DFT results

According to r2SCAN meta-GGA, In2CoFe4 (No. 166) (uniaxially strained by +1.5% along [0001]) has a calculated bandgap energy of 0.0 eV.